cubic Dy2O3, Ga at the Dy position, at the 8a Wyckoff position with 6 O nearest neighbours, average distance 2.28 Å; r2SCAN; N_unpaired (excluding 4f, q = +2): 0.0; N_unpaired (excluding 4f, q = +1): 1; N_unpaired (excluding 4f, q = 0): 0.0; N_unpaired (excluding 4f, q = -2): 0.0